Computed values

With r2SCAN+rVV10, we obtain for Bi4RuI2 (I4/m, tetragonal) a stiffness coefficient c16 of -5.9 GPa.

Calculations on TaVW (Imma) with r²SCAN yield an imaginary part of the dielectric constant due to interband transitions at 3 eV of 22 and an imaginary part of the dielectric constant due to interband transitions at 5 eV of 14.